Within PBEsol, AgCu3In2 in Amm2 is found to have a formation energy of 0.05 eV/atom.
moissanite-6H (SiC) (started as P63mc) was studied in vdW-DF-cx (remark: doubtful: it includes the strain energy of another functional's geometry), where its formation energy equals -0.25 eV/atom. In experiments on it, the formation enthalpy is -65.2 kJ/mol (6H, 298 K).